Calculated properties

Task: estimate the binary-encounter-Bethe (BEB) theory on G0W0 levels//ωB97X-D3(BJ) result for gaseous MnCp(CO)2(CNMe) (name: dicarbonyl(cyclopentadienyl)(methyl isocyanide)manganese) (remark: not checked against measurements).
Answer: electron-impact ionization rate constant (Maxwellian EEDF, T$_{e}$ = 2 eV) 1.4e-15 m³/s, electron-impact ionization rate constant (Maxwellian EEDF, T$_{e}$ = 3 eV) 8e-15 m³/s, electron-impact ionization rate constant (Maxwellian EEDF, T$_{e}$ = 5 eV) 4.2e-14 m³/s and electron-impact ionization rate constant (Maxwellian EEDF, T$_{e}$ = 10 eV) 2e-13 m³/s

Q: What does r2SCAN with half a core hole give for an O atom (neighbours Zn at 1.99 Å (which has 4 O), Zn at 2.07 Å (3 O), In at 2.11 Å (5 O), In at 2.22 Å (6 O); 3.22 Å from the defect) at an O vacancy (charge 0; the missing O was bonded to 4 Zn; nearest metals Zn at 1.6 Å, Zn at 1.7 Å, Zn at 1.8 Å, Zn at 1.8 Å and Ga at 3.5 Å) in amorphous In-Ga-Zn oxide (In:Ga:Zn = 1:1:4) (1 eV broadening, energy scale calibrated to ZnO's measured peak) (remark: not checked against measurements; a learned potential made the glass)?
A: The cross section at the 1st of 4 maxima in the O K-edge NEXAFS spectrum is 0.95 Mb, the O K-edge XAS intensity at the top of peak 2 of 4 (as a cross section) is 0.88 Mb, the peak absorption cross section σ$_{peak}$ at the oxygen K edge (3rd peak out of 4) is 0.86 Mb and the σ$_{peak}$ (O K-edge, peak 4 of 4) is 0.66 Mb.

Task: estimate the PBEsol on r2SCAN geometries result for an excess Ge atom in non-crystalline MoN (relaxed from the largest voids, mean over sites) (remark: not checked against measurements; a learned potential made the glass; an estimate, as the glass settled further at some sites).
Answer: insertion energy relative to bulk Ge 0.70 eV

Q: What does r²SCAN give for an O atom (bonded to 3 Ga and 1 Zn; 3.63 Å from the defect) at an O vacancy (charge 0; the missing O was bonded to 2 Ga and 2 Zn; nearest metals Ga at 1.3 Å, Zn at 1.8 Å, Zn at 2.0 Å, Ga at 2.4 Å and Ga at 3.2 Å) in In-Ga-Zn oxide (amorphous, 1:2:1 metal atomic ratio) (remark: not checked against measurements; a learned potential made the glass; includes a lasting rearrangement of the glass; with the core hole its sign may differ)?
A: The O 1s binding energy shift in the initial-state approximation, relative to the O mean in the pristine film is 0.87 eV and the defect-induced initial-state shift in the O 1s binding energy of the same atom is -0.06 eV.

Q: What does PBEsol on r2SCAN geometries give for Rh migration by the vacancy mechanism in NiSi in Pnma (starting from Rh on Si's site and a vacancy of Si, whose lowest pair has Rh moved to Ni's site, axes b < a < c) (remark: the same calculation in r2SCAN missed its lab check; may not be converged with the cell's size; an upper bound)?
A: The activation energy of diffusion at a fixed vacancy concentration is 0.55 eV.

Task: estimate the ωB97M-V/SMD//B3LYP-D4 result for the aqueous cleavage of the Si-Si bond of SiH(OSiH3)2-SiH3 (a cluster model of silicon's native oxide) by acid hydrolysis with H3O⁺ (3 further explicit waters, etchant at 1 mol/L, an alternative to the lowest path found, direct path with no adduct) (remark: this method missed its lab check; probably too high, as the hydronium must stay beside the bond).
Answer: Δ‡G at 25 °C (greatest increase from the reactants or any preceding local minimum) 159.0 kJ/mol

Q: What does r2SCAN with HSE06 band edges give for an Ag-on-Zr substitution in monoclinic zirconium dioxide in P2$_{1}$/c (in the growth that favours it most, with chemical potentials relative to the elements of 0 eV for Ag and -9.04 eV for Zr) (remark: not checked against measurements)?
A: The formation energy (charge +1, Fermi level at VBM) is 2.81 eV.

Q: What does ωB97M-V/SMD//B3LYP-D4 give for the aqueous cleavage of the Si-O bond of Si(OH)-O at a corner of the cube Si8O12, whose other corners bear H (a cluster model of SiO2) by F⁻ (3 further explicit waters, etchant at 1 mol/L, associative path) (remark: this method missed its lab check)?
A: The Δ‡G at 25 °C (greatest increase from the reactants or any preceding local minimum) is 61.9 kJ/mol, the log10 k (Eyring, per bond, k in s⁻¹, 25 °C, 1 M etchant) is 1.9 and the log10 k$_{Eyring}$ (second order, per bond, k in L mol⁻¹ s⁻¹, dilute limit, 25 °C) is 1.9.

Q: What does r²SCAN give for a substitutional O impurity neighboring a substitutional S impurity in diamond (carbon) (in its lowest form at each charge)?
A: The lowest principal elastic dipole moment at charge +1 and E$_{F}$ = E$_{v}$ (positive sign: defect expands the lattice) is 18.2 eV, the second-largest principal value of the elastic dipole tensor P$_{ij}$ at q = +1 with the Fermi level at the valence band edge (positive sign for expansion) is 31.0 eV and the elastic dipole tensor, max. principal value (q = +1, E$_{F}$ at VBM, > 0 for expansion) is 49.8 eV.

Q: What does HSE06 on r2SCAN geometries give for a Ga atom (neighbours O at 1.81, 1.82 and 1.86 Å; nearest metal Ga at 2.85 Å; 1.98 Å from the defect) with the most spin in its sphere at an O vacancy with one H 3.4 Å away (charge 0; as H on metal; the missing O was bonded to 2 Ga and 1 Zn; the metals nearest to the vacant site are Ga at 1.3 Å, Ga at 2.0 Å, Zn at 2.6 Å, Zn at 3.1 Å and Zn at 3.4 Å) in In-Ga-Zn oxide (amorphous, 1:1:2 metal atomic ratio) (remark: not checked against measurements; a learned potential made the glass; this method's Ga and In couplings were 30 to 70% too small in two measured radicals; the isotropic part lacks core polarization; this form is never the stable one in HSE06)?
A: The isotropic hyperfine parameter for ⁶⁹Ga is 1080 MHz, the ⁶⁹Ga principal hyperfine coupling (smallest in magnitude) is 1012 MHz, the intermediate-magnitude principal value of the ⁶⁹Ga hyperfine tensor is 1015 MHz and the largest-magnitude principal value of the ⁶⁹Ga hyperfine tensor is 1215 MHz.

Q: What does RPBE//r2SCAN+rVV10 give for the reaction Si2H5* → SiH2* + SiH3* (decomposition of an adsorbed fragment; the group's SiH3 moves to a surface Ge atom that is three or more bonds from its site, and its Si atom bonds to a surface Ge atom that is two bonds from its site) at the two atoms of one dimer (Ge-Si2H5 and Ge-H) on otherwise clean Ge(001)-2×1 (2.56 nm² cell) (remark: not checked against measurements; a state with two lone dangling bonds may have a lower, spin-polarized form; other bonds change too; the reference surface relaxed to a lower form)?
A: The energy of reaction is 0.47 eV.

Q: What does PBEsol give for hafnium in P6$_{3}$/mmc (in tension along [2-1-10], other stresses relaxed)?
A: The true stress at 1% tensile strain is 1.46 GPa, the true stress at 2.5% tensile strain is 3.33 GPa, the true stress at 3.8% tensile strain is 4.57 GPa, the true stress at 4.4% tensile strain is 4.99 GPa, the true stress at 5% tensile strain is 5.30 GPa and the true stress at 6% tensile strain is 5.34 GPa.

Q: What does r²SCAN give for the recoil ejection of H from the surface of pristine Si(100) in the p(2×2) buckled-dimer reconstruction after an uptake of 13.5 H atoms nm⁻² (kick along the outward normal to the H atom, which has 1 H-Si bond to the surface and is outermost, 1.18 nm² cell at 0 K) (remark: this method missed its lab check on differences between elements' cohesive energies)?
A: The unrelaxed removal energy of neutral H (all atoms fixed) is 3.83 eV.

Task: estimate the LAK on r2SCAN geometries result for an O atom (bonded to 1 In, 1 Ga and 1 Zn; 2.35 Å from the defect) at an O vacancy holding one H (charge -1; as H on metal; the missing O was bonded to 1 In, 1 Ga and 1 Zn; nearest metals Ga at 1.5 Å, In at 1.8 Å, Zn at 2.3 Å, In at 3.4 Å and Ga at 3.6 Å) in In-Ga-Zn oxide (amorphous, 1:4:1 metal atomic ratio) (remark: such values missed their lab check; a learned potential made the glass; metals trap two of the electrons, and in HSE06 such forms are almost never as stable as charge +1).
Answer: C_Q(¹⁷O) 4.52 MHz

Task: estimate the rev-vdW-DF2 result for the reaction N2H4* → 2 NH2* on Ir(111) precovered with 2.5 Me-amd per nm² (1.61 nm² cell, Me-amd: N,N'-dimethylacetamidinate) (remark: this method missed its lab check on clean surfaces' barriers).
Answer: reaction barrier measured from the adsorbed reactant 0.38 eV and reverse activation energy relative to the separately adsorbed products 1.33 eV

Q: What does BEEF-vdW on rev-vdW-DF2 geometries give for an ordered monolayer of the carboxylic acid C3H6O2 (R-COOH → RCOO* + ½ H2, R = ethyl) on clean Ni(111) (4.81 molecules per nm², 1 per cell) (remark: this kind of calculation missed its lab check; such changes were mostly too negative)?
A: The work function shift ΔΦ on coating is -1.34 eV.